Simulation summary

## In-Ga-O in the amorphous phase (In:Ga at. ratio 1:2), Ga atom (bonded to 4 O; 3.54 Å from the defect) at an O vacancy (charge +2; the missing O was bonded to 1 In and 2 Ga; nearest metals Ga at 2.0 Å, Ga at 2.1 Å, In at 2.2 Å, Ga at 3.3 Å and Ga at 3.5 Å)
DFT (r2SCAN) results
remark: such values missed their lab check; a learned potential made the glass
quadrupole coupling C_Q of ⁷¹Ga: -23.5 MHz
field-gradient asymmetry η: 0.39

## Ga-Zn-O in the amorphous phase (Ga:Zn at. ratio 2:1), Ga atom (bonded to 4 O; 3.56 Å from the defect) at interstitial H (charge -1; as H on metal; nearest metals Ga at 1.5 Å, Zn at 2.4 Å, Ga at 2.5 Å, Ga at 2.9 Å and Ga at 3.3 Å)
LAK on r2SCAN geometries results
remark: such values missed their lab check; a learned potential made the glass; usually not the lowest form at this charge; the sign means little, as η is near 1
quadrupole coupling C_Q of ⁷¹Ga: 13.7 MHz

## amorphous Ga2O3, Ga atom (bonded to 5 O; to 4 O without the defect; 3.11 Å from the defect) at an O vacancy (charge +2; the missing O was bonded to 4 Ga; nearest metals Ga at 2.0 Å, Ga at 2.1 Å, Ga at 2.5 Å, Ga at 2.7 Å and Ga at 3.1 Å)
DFT (r2SCAN) results
remark: such values missed their lab check; a learned potential made the glass
quadrupole coupling C_Q of ⁷¹Ga: 12.7 MHz
field-gradient asymmetry η: 0.71

## Ga-Zn-O in the amorphous phase (Ga:Zn at. ratio 5:1), Ga atom (bonded to 5 O at 1.87 to 2.23 Å), defect-free, quenched sample 6
LAK on r2SCAN geometries results
remark: such values missed their lab check; a learned potential made the glass
quadrupole coupling C_Q of ⁷¹Ga: -11.5 MHz

## In-Ga-O in the amorphous phase (In:Ga at. ratio 1:5), Ga atom (bonded to 4 O; 2.82 Å from the defect) at an O vacancy holding two H (charge +2; as one H on metal and a hydroxyl; the missing O was bonded to 3 Ga; nearest metals Ga at 1.9 Å, Ga at 2.2 Å, Ga at 2.3 Å, In at 3.5 Å and Ga at 3.7 Å)
DFT (r2SCAN) results
remark: such values missed their lab check; a learned potential made the glass
quadrupole coupling C_Q of ⁷¹Ga: 21.2 MHz
field-gradient asymmetry η: 0.54